First-principles data

Q: What does r²SCAN give for orthorhombic NbCoNiRh (Pmmm)?
A: The elastic constant C44 is 155 GPa, the elastic constant C55 is 148 GPa and the elastic constant C66 is 167 GPa.

Q: What does r²SCAN give for cubic VRuIrZn (F-43m)?
A: The elastic constant C11 is 405 GPa, the elastic constant C12 is 195 GPa and the elastic constant C44 is 138 GPa.

Task: estimate the r²SCAN result for triclinic Hg2P2O7·2H2O (P-1).
Answer: elastic constant C11 47.7 GPa, elastic constant C12 26.4 GPa, elastic constant C13 29.1 GPa, elastic constant C22 77.1 GPa, elastic constant C23 43.2 GPa and elastic constant C33 74.4 GPa

Q: What does r²SCAN give for monoclinic La4CuO7 (C2/m)?
A: The elastic constant C44 is 43.5 GPa, the elastic constant C55 is 58.5 GPa, the elastic constant C66 is 87.9 GPa, the elastic constant C15 is -1.4 GPa, the elastic constant C25 is -10.7 GPa and the elastic constant C35 is 24.9 GPa.

Q: What does r²SCAN give for rhombohedral HfNb2Cr8Al (R3m)?
A: The elastic constant C11 is 334 GPa, the elastic constant C12 is 167 GPa, the elastic constant C13 is 159 GPa, the elastic constant C33 is 342 GPa, the elastic constant C44 is 79.9 GPa and the elastic constant C14 is -11.9 GPa.

Task: estimate the r²SCAN result for monoclinic Ti3TaN (C2/m).
Answer: elastic constant C11 277 GPa, elastic constant C12 139 GPa, elastic constant C13 103 GPa, elastic constant C22 272 GPa, elastic constant C23 145 GPa and elastic constant C33 247 GPa

Q: What does r2SCAN+U give for monoclinic K14Fe4O13 (P21/c)?
A: The elastic constant C44 is 17.9 GPa, the elastic constant C55 is 18.9 GPa, the elastic constant C66 is 20.8 GPa, the elastic constant C15 is 1.7 GPa, the elastic constant C25 is 0.3 GPa and the elastic constant C35 is 1.4 GPa.

Task: estimate the r2SCAN+rVV10 result for Bi2Te3-type indium sesquitelluride.
Answer: elastic constant C11 80.3 GPa, elastic constant C12 30.5 GPa, elastic constant C13 20.8 GPa, elastic constant C33 36.2 GPa, elastic constant C44 11.8 GPa and elastic constant C14 -2.2 GPa

Q: What does r²SCAN give for trigonal Ni2ZnGe2 (P-3m1)?
A: The elastic constant C11 is 196 GPa, the elastic constant C12 is 91.5 GPa, the elastic constant C13 is 93.2 GPa, the elastic constant C33 is 321 GPa, the elastic constant C44 is 49.3 GPa and the elastic constant C14 is 0.8 GPa.

Task: estimate the r²SCAN result for CaAuGa (Pnma).
Answer: elastic constant C44 38.5 GPa, elastic constant C55 23.2 GPa and elastic constant C66 21.5 GPa

Task: estimate the r²SCAN result for Rb6Si2O7 (P21/c).
Answer: elastic constant C11 62.5 GPa, elastic constant C12 29.8 GPa, elastic constant C13 27.5 GPa, elastic constant C22 78.2 GPa, elastic constant C23 32.5 GPa and elastic constant C33 61.1 GPa

Task: estimate the r²SCAN result for orthorhombic CuSbF7 (Imma).
Answer: elastic constant C44 11.6 GPa, elastic constant C55 11.7 GPa and elastic constant C66 10.8 GPa

Task: estimate the r²SCAN result for Ca5(AsO4)3F (P-1).
Answer: elastic constant C24 -5.2 GPa, elastic constant C25 9.2 GPa, elastic constant C26 8.5 GPa, elastic constant C34 1.9 GPa, elastic constant C35 3.5 GPa and elastic constant C36 0.7 GPa

Q: What does r2SCAN+U give for monoclinic iron(II) diphosphate (P21/c)?
A: The elastic constant C11 is 156 GPa, the elastic constant C12 is 108 GPa, the elastic constant C13 is 63.1 GPa, the elastic constant C22 is 228 GPa, the elastic constant C23 is 81.5 GPa and the elastic constant C33 is 131 GPa.

Q: What does r²SCAN give for monoclinic lanthanum monosilicate (C2/c)?
A: The elastic constant C46 is 7.3 GPa.

Task: estimate the r²SCAN result for LaNi2SbN (Cmcm).
Answer: elastic constant C11 188 GPa, elastic constant C12 86.6 GPa, elastic constant C13 111 GPa, elastic constant C22 188 GPa, elastic constant C23 82.7 GPa and elastic constant C33 208 GPa